Calculated properties

an O vacancy with added 2 H near the interface of amorphous SiO2 on amorphous InGaZnO4, 0.7 Å into the amorphous InGaZnO4 from interface 2 by HISS (remark: one site in one model; shallow levels aren't counted; the passivant doesn't stay bonded at the defect; includes a wider rearrangement of the stack; its depth differs with its charge) => energetically favored charge state with the Fermi level at the top of the valence band of amorphous InGaZnO4 4 e, q(EF = E_CBM), a-InGaZnO4 2 e